We ran r2SCAN on Sr2MgIr4Sn3 [P-4m2] (remark: metallic, and in good metals electrons carry most of the heat) and found that its ratio of bulk to shear moduli (K/G) is 2.90, its longitudinal elastic wave velocity (v_l) is 3.99 km s⁻¹, its transverse elastic wave velocity v_t is 1.94 km s⁻¹, its average elastic wave velocity v_m is 2.18 km s⁻¹, its Debye temperature (Θ_D) is 232 K and its κ_ph,min is 0.56 W/m·K. When tetragonal Co2RuZnN [No. 123] is calculated with r2SCAN (remark: metallic, and in good metals electrons carry most of the heat), the ratio of bulk to shear moduli (K/G) is 2.03, the longitudinal elastic wave velocity (v_l) is 6.45 km s⁻¹, the transverse elastic wave velocity v_t is 3.52 km s⁻¹, the average elastic wave velocity v_m is 3.92 km s⁻¹, the Debye temperature (Θ_D) is 523 K and the κ_ph,min is 1.5 W/m·K.